Crystal, Space group, Case, Theory, Remark, Result
AlSc, No. 221, "vacancy-assisted K migration, Al sublattice, paired with V_Al, rich limits at the elemental references or the onset of spontaneous vacancy formation, other compounds not considered", r2SCAN, "this method missed its lab check; the whole cell distorts, so it may depend on the cell's size; diffusion in real samples may be far faster", activation energy of diffusion with equilibrium vacancies (Sc-rich) 2.76 eV; activation energy of diffusion with equilibrium vacancies (Al-rich) 3.75 eV
H2O* → OH* + H* on Al/Rh-terminated RhAl(110) with 3.0 preadsorbed AlCl per nm², -, periodic surface cell of 1.01 square nanometres, r2SCAN+rVV10//rev-vdW-DF2, the same calculation in rev-vdW-DF2 missed its lab check on clean surfaces' barriers; the search may have missed a lower arrangement of the layer, "activation barrier from the adsorbed reactant 0.68 eV; reverse activation barrier from the separately adsorbed products 1.28 eV; energy of the transition state less that on the clean surface, both relative to the gas -0.11 eV"
amorphous Ga-Zn-O with Ga:Zn = 2:1, -, "Ga atom (bonded to 5 O; 3.61 Å from the defect) at interstitial H (charge -1; as H on metal; nearest metals Ga at 1.7 Å, Ga at 1.8 Å, Zn at 2.7 Å, Zn at 3.0 Å and Ga at 3.1 Å)", HSE06 on r2SCAN geometries, such values missed their lab check; a learned potential made the glass; usually not the lowest form at this charge, quadrupole coupling C_Q of ⁷¹Ga 26.0 MHz
hydroxyl-covered monoclinic HfO2(001) with a bridging OH density of 7.6 × 10¹⁴ cm⁻², -, "surface Hf atom (bonded to 6 O, and to N of the adsorbate; 1.1 Å below the adsorbate-free surface's top heavy atom) beside intact adsorbed NH3, adsorption density 0.95 nm⁻²", HSE06 ΔSCF on r2SCAN+rVV10 geometries, "its lab check passed, but had no case like this; less sure for a transition metal in a compound", core-level Hf 4f7/2 binding-energy shift (relative to the substrate's own line) -0.02 eV
wurtzite GaN, P63mc, "B on Ga's site next to a vacancy of N, charge +3, Cs symmetry, local vibrational mode: the 7th highest of 9, in a phonon gap", r2SCAN, -, "share of the mode's kinetic energy (on an N 1.52 Å from the defect's B, the higher in share of 2 such) 0.28; share of the mode's kinetic energy (on an N 1.52 Å from the defect's B, the lower in share of 2 such) 0.24; share of the mode's kinetic energy (on the defect's B) 0.17; share of the mode's kinetic energy (on an N 1.53 Å from the defect's B) 0.12"
Ge(110) terminated with one H per outermost Ge atom, -, "etch step (*Ge)(*GeH)GeI2 + I2(g) → (*Ge)GeI3 + *GeHI (I2 breaking the Ge-Ge chain bond; once the site has reacted with 1 HI), in-plane supercell area: 1.36 nm2", rev-vdW-DF2//r2SCAN+rVV10, not checked against measurements; other bonds change too, reaction energy (from the separated reactants to the product) -1.54 eV
hydroxylated α-cristobalite SiO2(101) with 4.9 single silanols per nm², -, "reaction O-H* + O-ZrCl3* → (O)2ZrCl2* + HCl (later ligand exchange; following O-H* + ZrCl4 → O-ZrCl3* + HCl; the grafted Zr is bonded to one O and one OH of the surface), 1.63 nm² simulation cell", RPBE//r2SCAN+rVV10, not checked against measurements, "reaction energy (to the separated products) 0.24 eV; reaction energy (to the adsorbed products, before desorption) 0.37 eV; desorption energy of the gaseous product -0.13 eV"
layered hexagonal ZnO with its layers held flat and S on 8.33% of the anion sites, -, Zn48O44S4 cell at its equilibrium lattice parameters, r2SCAN, not checked against measurements, lattice constant a 3.450 Å; lattice constant c 4.632 Å
dissociation of adsorbed CH3OH into adsorbed CH3O and H on Ru(10-15) at an EtCp precoverage of 1.8 nm⁻², -, periodic surface cell of 1.69 square nanometres, rev-vdW-DF2, this method missed its lab check on clean surfaces' barriers; any barrier to entering the layer is left out, energy of the transition state relative to the gas-phase reactant -0.28 eV
decomposition of surface-bound CHCCCHO to surface-bound CHCCCH and oxygen adatom on Ir(100), -, -, r2SCAN+rVV10//rev-vdW-DF2, the same calculation in rev-vdW-DF2 missed its lab check, activation barrier from the adsorbed reactant 1.15 eV
Si(100)-2×1 fully covered by Cl-Si-Si-Cl dimers, -, "one impact of a neutral 50 eV Ar atom, incident at 30° from the normal, on a line that passes 1.19 Å from Cl 1.9 Å above the top and 1.03 Å from Si 1.2 Å below the top, slab at 0 K", r2SCAN molecular dynamics, "not checked against measurements; one trajectory, not a mean", kinetic energy of the reflected Ar 2.14 eV; share of its energy that the reflected Ar keeps 4.3 %; exit angle of the reflected Ar (from the normal) 37 degrees; scattering angle of the reflected Ar (from its incident direction) 128 degrees
O vacancy with 2 N in place of 2 O beside it near the interface of orthorhombic Hf0.5Zr0.5O2(100) on amorphous SiO2, -, "in o-Hf0.5Zr0.5O2, 0.3 Å away from interface 1", HISS, one site in one model; a metastable level in HSE06; the same calculation in HSE06 missed its lab check, transition level above valence band of orthorhombic Hf0.5Zr0.5O2 (-1/-2) 4.46 eV
amorphous ZrO2, -, "reaction Zr-O + CH3OH → Zr-OCH3 + H-O of one molecule with one Zr-O bond, at one 2.18 Å bond picked for a low product, with the attacked Zr bonded to 6 O, and the leaving O to 4 Zr at angles of 100°, 103° and 106° to the bond", r2SCAN+rVV10, this method missed its lab check on reaction energies; a learned potential made the glass; other bonds change too; the search is unsure in glasses with a metal; the attacked bond doesn't fully break, "free energy of reaction (each gas at 1 bar, 25 °C) 0.27 eV; free energy of reaction (each gas at 1 bar, 400 °C) 1.04 eV; free energy of reaction (each gas at 1 bar, 900 °C) 2.03 eV"
the reaction HfNI* → HfI* + N* on Hf/N-terminated HfN(100), -, -, RPBE//rev-vdW-DF2, -, activation barrier from the adsorbed reactant 3.59 eV
wurtzite AlN, P63mc, "B on Al's site next to C on N's site, charge 0, spin 1/2, about C1 symmetry, nucleus: N with 4 Al at 1.87 to 1.90 Å, 3.04 Å from the atom with the most spin", r2SCAN on HSE06 geometries, -, quadrupole coupling eQVzz/h of ¹⁴N 0.36 MHz; net spin on the atom (in its Voronoi cell) 0.052 electrons
a free-standing (111) film of 5 cation layers cut from non-polar orthorhombic (Pbcn) Hf0.5Zr0.5O2, -, "indexed on a 4.9 × 5.7 × 5.2 Å cell, Hf and Zr in alternate planes, with 2 × (O replaced by NH) on each face per 48 Å² cell", one-shot HSE06 on r2SCAN+rVV10 orbitals and geometries, not checked against measurements; the bare film is only metastable; it may have no barrier to the lower form; only metastable, "energy change from the bare film (per O replaced by NH, taking up NH3 and giving off H2O, negative if favorable) 1.177 eV"
"aqueous conversion of [Ni(NH3)3(H2O)3]³⁺ (octahedral, doublet) to [Ni(NH3)3(H2O)3]³⁺ (octahedral, quartet)", -, -, LC-ωPBE-D3(BJ)/SMD//B3LYP-D4 with no outer waters, not checked against measurements, standard Gibbs energy change at 25 °C 109.1 kJ/mol
the aqueous cleavage of the B-O bond of BF2-OSi(OH)3 (a cluster model of borosilicate glass) by water (helped by NH3), -, "3 further explicit waters, etchant at 1 mol/L, associative path", ωB97M-V/SMD//B3LYP-D4, "this method missed its lab check; no saddle was found, so a constrained structure stands in for it; in ωB97M-V/SMD it lies below a neighboring minimum, so is no barrier from that side", "Gibbs energy of the first transition state relative to the separated reactants (B-O forms and 2 H transfers, 25 °C) 6.9 kJ/mol"
clean Co(0001) surface, -, "C atom (bonded to H and 2 C, and to Co of the surface; one of 2 alike) of intact adsorbed RuCp2, adsorption density 1.19 nm⁻²", r2SCAN ΔSCF on r2SCAN+rVV10 geometries, "its lab check passed, but had no case like this; partly dissociated, with a bond stretched by over 18%; at best metastable, as a reacted form is lower", "core-level C 1s binding energy (from the Fermi level, calibrated to one measured line) 283.84 eV"
OH* decomposition into H* and O* on the Si-terminated (112) surface of the tetragonal polymorph of MoSi2 precovered with 7.3 O atoms per nm², -, periodic surface cell of 1.24 square nanometres, r2SCAN+rVV10//rev-vdW-DF2, "not checked against measurements; the surface itself rearranges; the layer rearranges into a lower form than its reference; the layer has a lower arrangement that the search missed; may include a further rebuilding of the surface; the products may have a lower form, or attract", reaction energy (each species adsorbed separately) -0.60 eV
Cu Σ5 (310)[001] symmetric tilt grain boundary (fcc), -, "laterally clamped tension normal to the boundary at 0 K, bicrystal with 40 sites, least width 3.6 Å, boundary spacing 12 Å, 520 eV energy cutoff, clean bicrystal length as gauge length, tension counted positive", PBEsol, -, normal stress (at 16.5% strain) 18.5 GPa
clean (110) surface of InP, -, "Ti atom (in C6H18N3Ti; bonded to 3 N, and to P of the surface) of the adsorbed product of the step Ti(NMe2)4 → Ti(NMe2)3* + NMe2*, adsorption density 0.68 nm⁻²", r2SCAN ΔSCF on r2SCAN+rVV10 geometries, "its lab check passed, but had no case like this; its calibration, in a metal, may not carry over; the product may have lower forms; less sure, as electrons probably drifted into a level that the hole pulls down; less sure for a transition metal in a compound", "core-level Ti 2p3/2 binding energy (from the vacuum level of the adsorbate-free surface, calibrated to one measured line) 460.80 eV"
reaction Mo(CH2CHCH2)Cp(CO)2* → Mo(CH2CHCH2)(CO)2* + (Cp)* on Mo(110) precovered with 1.1 (Cp) per nm², -, periodic surface cell of 1.75 square nanometres, harmonic transition-state theory on r2SCAN+rVV10//rev-vdW-DF2, "the same calculation in rev-vdW-DF2 missed its lab check on clean surfaces' barriers; it may split as it lands; the saddle has no imaginary mode on a rigid slab; a lower path may have been missed; DFT didn't follow the whole path; may be too fast, as any rise to the separated fragments isn't counted", log10 of the forward rate constant in s⁻¹ (200 °C) -8.0; log10 of the forward rate constant in s⁻¹ (300 °C) -4.4; log10 of the forward rate constant in s⁻¹ (400 °C) -1.8
reaction AlH3(N(CH3)3)* → AlH3* + N(CH3)3* on Al/Sc-terminated Al3Sc(111) precovered with 3.4 N(CH3)2 per nm², -, periodic surface cell of 1.16 square nanometres, rev-vdW-DF2, "this method missed its lab check on clean surfaces' barriers; the layer rearranges into a higher form than its reference, and a lower one may exist; an adsorbed state may be short-lived; only an estimate, as no saddle converged", activation barrier from the adsorbed reactant 0.46 eV